Simulation summary

| Compound | Space group | Method | Volume [Å³/atom] |
|---|---|---|---|
| cubic FeNi<sub>3</sub>Be<sub>4</sub> | Im-3m, No. 229 | DFT-r2SCAN | 8.8 |